transition-state theory on r2SCAN+rVV10 predicts that the reaction MoOF4 → MoOF3* + F* on clean (0001) surface of ruthenium (1.01 nm² cell, gas at 10 Pa) (remark: this method missed its lab check on sticking probabilities; a higher saddle may lie on the way; the adsorbed molecule has a nearly broken bond) has an Arrhenius activation energy of the reaction from the adsorbed state at 250 °C of 0.20 eV, a log10 of the attempt frequency for reaction from the adsorbed state in s⁻¹ at 250 °C of 12.8, a log10 of the surface reaction rate constant relative to the adsorbed state, k in s⁻¹, T = 250 °C of 10.9 and a log10(r_fwd / s⁻¹) per site at 250 °C, reverse reaction neglected of 4.2.
DFT-r2SCAN gives a Sn substitutional on Ta (Sn_Ta) in B-Ta2O5 (remark: this charge state isn't settled) a Bader charge on Sn for defect charge state q = +1 of 2.64 e.
CCSD(T)//PBE0-D3(BJ) predicts that the gas-phase reaction AuCl(NCMe) → AuCl + MeCN (NCMe: acetonitrile) has a BDE at 298 K of 176.9 kJ mol⁻¹.
RPBE//r2SCAN+rVV10 gives the etch step *AlH + *H → AlH2(g) (the Al is an adatom, and takes H from the terrace) on Al(111) with 8.2×10¹⁴ cm⁻² H adsorbed on the terrace (1.10 nm² cell) (remark: not checked against measurements) a reaction energy with the adsorbed products as the final state of -0.37 eV and a reaction energy to the adsorbed product in its most stable configuration found of -0.57 eV.
r2SCAN+rVV10 gives a polar o-phase (Pca21) ZrO2 (101) film with 4 layers of metal ions and vacuum on both sides (polar axis c, 1×2 cell, with 1 × (O²⁻ added on the positive face and O²⁻ taken off on the negative face) per 74 Å² cell) (remark: not checked against measurements; it may have no barrier to the lower form; only metastable) an average bond length of 2-fold coordinated O at the positive polar surface of 2.02 Å, an average Bader charge on O atoms bonded to 2 cations at the positively polarized surface of -1.25 e, an average bond length of 3-fold coordinated O at the positive polar surface of 2.17 Å and an average Bader charge on O atoms bonded to 3 cations at the positively polarized surface of -1.33 e.
r2SCAN+rVV10 with HSE06 band edges gives a Si substitutional on Mo (Si_Mo) in α-MoTe2 a no-phonon line energy for hole trapping by the defect in charge state -1 of 0.67 eV, a Franck-Condon shift dFC for capture of a hole by a center of charge -1 of 0.08 eV and a free-to-bound emission linewidth at 300 K (hole capture in charge state -1) of 0.15 eV.
transition-state theory on r2SCAN+rVV10 predicts that the reaction SiHCl3(g) → SiCl3* + H* (dissociative adsorption) at two neighbouring atoms of a step's edge (bare Si and bare Si) on bilayer-stepped 4H-SiC(000-1), otherwise H-saturated (2.62 nm² cell) (remark: this method missed its lab check on barriers; a barrierless path may exist; a spin crossing wasn't calculated; a structure isn't fully relaxed; its electronic state is in doubt) has a common logarithm of the barrier-crossing frequency per free site, in s⁻¹, from the gas at 1 Torr and 1100 °C of 3.8, a common logarithm of the barrier-crossing frequency per free site, in s⁻¹, from the gas at 1 Torr and 1350 °C of 3.7 and a common logarithm of the barrier-crossing frequency per free site, in s⁻¹, from the gas at 1 Torr and 1600 °C of 3.7.
PBE0-D3(BJ)//ωB97X-D3(BJ) predicts that the gas-phase dissociative electron attachment e⁻ + GaCl2(OCH2CF3) → GaCl2⁻ + OCH2CF3 (remark: not checked against measurements) has a thermochemical threshold Eth(0 K) of 0.57 eV.
scalar-relativistic r2SCAN predicts that the He + Sn system (two neutral atoms in free space) (lowest electronic state found, classical scattering by the repulsive part of the potential, by centre-of-mass energy) (remark: not checked against measurements) has a transport cross-section σtr at E = 100 eV of 1.78 Å², a transport cross-section σtr at E = 300 eV of 0.876 Å², a transport cross-section σtr at E = 1000 eV of 0.357 Å² and a transport cross-section σtr at E = 3000 eV of 0.132 Å².
rev-vdW-DF2//r2SCAN+rVV10 predicts that the reaction N-H* + Ru(tmm)(CO)3 → N-Ru(CO)3(tmm·H)* (Ru(tmm)(CO)3 = tricarbonyl(trimethylenemethane)ruthenium) at a full inhibitor layer of trichloro(propyl)silane (bound by Si(nPr)Cl3 + H* → SiC3H7Cl2* + HCl; 2.6 per nm²) on amorphous Si3N4 film surface with NH2 and NH site densities of 4.3 and 4.3 nm⁻², respectively (1.16 nm² cell) (remark: not checked against measurements; a higher saddle may lie on the way; from a constrained structure, not a true saddle; its edge-sharing tetrahedra may be unusually reactive; one patch of a glass that a learned potential made; the slab has a lower form) has an ETS − E(separated reactants) of 2.38 eV, an activation barrier from the adsorbed state of 2.93 eV and a ΔETS, inhibited minus uninhibited surface, each at its best site of 1.99 eV.
harmonic transition-state theory on optB88-vdW//rev-vdW-DF2 predicts that the reaction Ta(CH3)* + H* → Ta* + CH4* on Al-terminated Al3Ta(110) (remark: the same calculation in rev-vdW-DF2 missed its lab check on barriers; the saddle is only one stage's, and another may be higher; a lower minimum lies just before the saddle; DFT didn't follow the whole path) has a log10 of the forward rate constant in site⁻¹ s⁻¹ at 200 °C and unit coverages of 6.9, a log10 of the forward rate constant in site⁻¹ s⁻¹ at 300 °C and unit coverages of 7.9 and a log10 of the forward rate constant in site⁻¹ s⁻¹ at 400 °C and unit coverages of 8.7.
HSE06 on r2SCAN geometries predicts that an O atom (bonded to 1 Ga and 3 Zn at 1.86 to 2.05 Å) in InGaZnO4 in a low-density amorphous state at 4.75 g/cm³ (defect-free, quenched sample 5) (remark: such values missed their lab check; a learned potential made the glass) has a C_Q(¹⁷O) of -2.90 MHz.
scalar-relativistic r2SCAN gives an isolated pair of neutral Li and Ag atoms (lowest electronic state found, classical scattering by the repulsive part of the potential, Ag striking Li at rest, by laboratory energy) (remark: not checked against measurements) an elastic stopping cross section at 1654 eV of 379 eV Å², an elastic stopping cross section at 4963 eV of 592 eV Å², an elastic stopping cross section at 16543 eV of 856 eV Å² and an elastic stopping cross section at 49629 eV of 1030 eV Å².
DFT-r2SCAN predicts that Au2 Sr3 [R-3, no. 148] has a unit-cell parameter a referred to hexagonal axes of 9.657 Å and a lattice parameter c (hexagonal setting) of 18.518 Å.
binary-encounter-Bethe (BEB) theory on Hartree-Fock orbitals with an ωB97M-V threshold gives gaseous AlHMe (name: hydrido(methyl)aluminium) (remark: not checked against measurements) a Maxwellian EII rate coefficient at kT_e = 2 eV of 7.2e-16 m³/s, a Maxwellian EII rate coefficient at kT_e = 3 eV of 3.6e-15 m³/s, a Maxwellian EII rate coefficient at kT_e = 5 eV of 1.7e-14 m³/s and a Maxwellian EII rate coefficient at kT_e = 10 eV of 6.6e-14 m³/s.
rev-vdW-DF2 predicts that Mo(NH2)I3(ads) on β-Mo2N(001) (Mo/N-term.) (remark: the program warned about an electronic state; close to its periodic image, so may depend on the cell's size; some starts fell apart, so it may be short-lived) has an adsorbate net charge from Bader charge analysis of -0.89 e, a Δφ on adsorption at 1.08 nm² per adsorbate of -0.02 eV and a highest-frequency harmonic mode of the adsorbate of 3416 cm^-1.
ωB97M-V/SMD//B3LYP-D4 with no outer waters gives aqueous [ZrF(OH)(H2O)6]²⁺ (dodecahedral, singlet) a HOMO level of -11.446 eV, a lowest unoccupied MO energy (orbital may be spatially diffuse) of 0.324 eV, a continuum solvation energy of -1019.3 kJ mol⁻¹ and a dipole moment about the center of mass of 17.99 D.
ωB97M-V//ωB97X-D3(BJ) gives the O⁻ + I dissociation channel of gas-phase IO⁻ (remark: not checked against measurements) a ΔE_diss(0 K) of 3.01 eV.
PBEsol + Boltzmann transport with a constant mean free path predicts that La1 Ru2 Si2 [I4/mmm, no. 139] (r2SCAN structure) (remark: not checked against measurements) has an orbital contribution to the transverse MR ratio (3-axis avg., B·λ = 100 T·nm) of 0.59 %, an orbital contribution to the transverse MR ratio (3-axis avg., B·λ = 1000 T·nm) of 20 %, a longitudinal orbital MR ratio [ρ(B) − ρ(0)]/ρ(0) at Bℓ = 100 T nm, three-axis mean of 0.24 % and a longitudinal orbital MR ratio [ρ(B) − ρ(0)]/ρ(0) at Bℓ = 1000 T nm, three-axis mean of 4.3 %.
RPBE on r2SCAN geometries gives Ir substituting for Rh at the (111) coherent twin boundary in Rh [Fm-3m, no. 225] (remark: not checked against measurements) a ΔE_seg (site adjacent to the fault plane, nearest position, negative = segregation favored) of 0.009 eV and a segregation energy at the lowest-energy site near the fault (negative = bound) of -0.005 eV.
rev-vdW-DF2//r2SCAN+rVV10 gives the reaction O-H* + HfCl4 → O-HfCl3* + HCl (first ligand exchange) on hydroxylated α-Al2O3(1-102), with 4.1 terminal OH and 4.1 bridging OH per nm² (1.22 nm² cell) (remark: r2SCAN+rVV10 missed its lab check on barriers) a ΔE‡ (from an intermediate) of 1.53 eV, a saddle-point energy relative to the separated reactants of -1.65 eV, a reverse activation barrier with an intermediate as starting state of 1.55 eV and an overall energy barrier including desorption (largest rise from any state to a later one) of 1.60 eV.
RPBE on rescaled r2SCAN geometries gives interstitial Cl in Ta2N [P-31m] (another low site, Cl next to 6 Ta and 8 N, 2.16 Å from the nearest ideal Ta site) (remark: not checked against measurements; the lowest interstitial has a host atom off its site, which may take a high barrier to reach) an E − E_ref (no ZPE, ref. = most stable site in r2SCAN, with Cl adjacent to 6 Ta + 1 N and host N moved off-lattice) of 0.17 eV.
harmonic transition-state theory on rev-vdW-DF2 gives the reaction ring-C6* → chain-C6* on Al/Ir-terminated IrAl(110) (chain-C6: a chain of bare carbon atoms, ring-C6: a ring of bare carbon atoms) (remark: this method missed its lab check on barriers) a log10(kf/s⁻¹) at 200 °C of 6.8, a log10(kf/s⁻¹) at 300 °C of 8.0, a log10(kf/s⁻¹) at 400 °C of 8.8 and a base-10 logarithm of the reverse reaction rate constant in s⁻¹ at 300 °C of -1.2.
DFT-r2SCAN predicts that an O atom (bonded to 2 In and 2 Zn; 3.34 Å from the defect) at an O vacancy holding one H (charge +1; as H on metal; the missing O was bonded to 3 In and 1 Zn; nearest metals Zn at 1.9 Å, In at 2.1 Å, In at 2.5 Å, In at 2.6 Å and Zn at 3.5 Å) in amorphous In-Ga-Zn oxide (In:Ga:Zn = 2:1:1) (remark: such values missed their lab check; a learned potential made the glass) has a C_Q(¹⁷O) of -2.33 MHz and a quadrupolar asymmetry parameter ηQ of 0.65.